Computed values

At the rev-vdW-DF2 level, an ordered monolayer of the thiol C18H38S (R-SH → RS* + H*, R = octadecyl, H* on a surface anion) on clean h-La2O3(0001) surface (packing density 4.99 molecules/nm², 2 per supercell) (remark: this kind of calculation missed its lab check; such changes were mostly too negative; includes a rearrangement of the surface) shows a ΔWF upon coating (vacuum-level offset, band bending not included) of -0.06 eV.
According to r2SCAN+rVV10 on rev-vdW-DF2 geometries, an ordered monolayer of the amine C12H27N (R-NH2 → RNH2*, R = dodecyl) on adsorbate-free rutile-type SnO2(110) (packing density 4.66 molecules/nm², 2 per supercell) (remark: this kind of calculation missed its lab check; sensitive to the slab's thickness; such changes were mostly too negative; not every molecule is bonded to the surface) has a ΔWF upon coating (vacuum-level offset, band bending not included) of -2.43 eV.
According to optB88-vdW on rev-vdW-DF2 geometries, an ordered monolayer of the phosphonic acid C8H19O3P (R-PO(OH)2 → RPO3* + H2, R = octyl) on bare Ag(111) (3.97 molecules per nm², 2 per cell) (remark: this kind of calculation missed its lab check; such changes were mostly too negative; noisy by about 0.05 eV) has a change in work function after coating (Δφ) of 0.54 eV.
At the rev-vdW-DF2 level, an ordered monolayer of the carboxylic acid C7H5F9O2 (R-COOH → RCOO* + ½ H2, R = 1H,1H,2H,2H-perfluorohexyl) on bare (110)-oriented RuAl surface (packing density 2.28 molecules/nm², 2 per supercell) (remark: this kind of calculation missed its lab check; r2SCAN+rVV10's magnetism here may be an artefact; such changes were mostly too negative) shows a change in work function after coating (Δφ) of -0.09 eV.
According to r2SCAN+rVV10 on rev-vdW-DF2 geometries, an ordered monolayer of the phosphonic acid C7H9O3P (R-PO(OH)2 → RPO3H* + H*, R = benzyl, H* on a surface anion) on adsorbate-free monoclinic ZrO2(-111) surface (packing density 2.25 molecules/nm², 1 per supercell) (remark: this kind of calculation missed its lab check; such changes were mostly too negative; protons moved, so the layer isn't quite the equation's product) has a ΔWF upon coating (vacuum-level offset, band bending not included) of -0.61 eV.
At the optB88-vdW on rev-vdW-DF2 geometries level, an ordered monolayer of the phosphonic acid C11H25O3P (R-PO(OH)2 → RPO3H* + ½ H2, R = undecyl) on bare NiAl(110) (3.46 molecules per nm², 2 per cell) (remark: this kind of calculation missed its lab check; such changes were mostly too negative; noisy by about 0.05 eV) shows a change in work function after coating (Δφ) of -1.68 eV.
At the rev-vdW-DF2 level, an ordered monolayer of the thiol C12H23F3S (R-SH → RS* + H*, R = 12,12,12-trifluorododecyl, H* on a surface anion) on bare (10-10)-oriented AlN surface (packing density 4.32 molecules/nm², 2 per supercell) (remark: this kind of calculation missed its lab check; such changes were mostly too negative) shows a ΔWF upon coating (vacuum-level offset, band bending not included) of 1.39 eV.
According to optB88-vdW on rev-vdW-DF2 geometries, an ordered monolayer of the phosphonic acid C8H19O3P (R-PO(OH)2 → RPO3H* + H*, R = octyl, H* on a surface anion) on bare GaN(10-10) (3.04 molecules per nm², 1 per cell) (remark: this kind of calculation missed its lab check; such changes were mostly too negative; protons moved, so the layer isn't quite the equation's product) has a ΔWF upon coating (vacuum-level offset, band bending not included) of 0.50 eV.
According to optB88-vdW on rev-vdW-DF2 geometries, an ordered monolayer of the alcohol C8H18O (R-OH → RO* + H*, R = octyl, H* on a surface anion) on adsorbate-free rutile-type TiO2(110) (packing density 3.49 molecules/nm², 2 per supercell) (remark: this kind of calculation missed its lab check; sensitive to the slab's thickness; such changes were mostly too negative; protons moved, so the layer isn't quite the equation's product) has a ΔWF upon coating (vacuum-level offset, band bending not included) of -1.65 eV.
According to rev-vdW-DF2, an ordered monolayer of the sulfonic acid C10H5F17O3S (R-SO3H → RSO3* + ½ H2, R = 1H,1H,2H,2H-perfluorodecyl) on pristine Al(111) (packing density 3.63 molecules/nm², 1 per supercell) (remark: this kind of calculation missed its lab check; such changes were mostly too negative; a thicker slab binds a little more weakly) has a change in work function after coating (Δφ) of 0.73 eV.
According to rev-vdW-DF2, an ordered monolayer of the thiol C8H18S (R-SH → RS* + H*, R = octyl, H* on a surface anion) on clean alpha-Al2O3 (1-102) (packing density 4.11 molecules/nm², 1 per supercell) (remark: this kind of calculation missed its lab check; such changes were mostly too negative) has a ΔWF upon coating (vacuum-level offset, band bending not included) of 0.23 eV.
According to BEEF-vdW on rev-vdW-DF2 geometries, an ordered monolayer of the thiol C11H24OS (R-SH → RS* + ½ H2, R = 11-hydroxyundecyl) on bare Ta(110) (4.35 molecules per nm², 1 per cell) (remark: this kind of calculation missed its lab check; such changes were mostly too negative; its size may be too small, as electrons may leak into the layer) has a change in work function after coating (Δφ) of -3.11 eV.
At the r2SCAN+rVV10 on rev-vdW-DF2 geometries level, an ordered monolayer of the amine C18H39N (R-NH2 → RNH2*, R = octadecyl) on bare (100)-oriented ZrN surface (packing density 3.82 molecules/nm², 2 per supercell) (remark: this kind of calculation missed its lab check; such changes were mostly too negative) shows a change in work function after coating (Δφ) of -1.17 eV.
According to optB88-vdW on rev-vdW-DF2 geometries, an ordered monolayer of the alkyne C20H38 (R-C≡CH → RCC* + ½ H2, R = octadecyl) on pristine Pt(111) (packing density 5 molecules/nm², 1 per supercell) (remark: this kind of calculation missed its lab check; such changes were mostly too negative; noisy by about 0.05 eV) has a change in work function after coating (Δφ) of -1.98 eV.
At the rev-vdW-DF2 level, an ordered monolayer of the alkyne C6H10 (R-C≡CH → RCC* + ½ H2, R = butyl) on pristine Au(111) (packing density 4.58 molecules/nm², 1 per supercell) (remark: this kind of calculation missed its lab check; such changes were mostly too negative; without the herringbone reconstruction) shows a change in work function after coating (Δφ) of -2.18 eV.